Crystal & Space group & System & Method & Remark & Surface energy [J/m^2] \\
\hline
LuTaO4 & C2/m & (110) surface, 11.3 Å film & HSEsol+SOC & doubtful: it includes the strain energy of another functional's geometry & 0.8 \\
InRh2Hf2 (101) & #127 & 10.3 Å thick & HSE06 & doubtful: it includes the strain energy of another functional's geometry & 1.9 \\
PdCs2H2 (001) & #58 & 10.8 Å thick & LDA & doubtful: it includes the strain energy of another functional's geometry & 0.2 \\
Ni5Pd (10-10) & #189 & 7.5 Å thick & SevenNet-0 (machine-learned potential) & - & 2.1 \\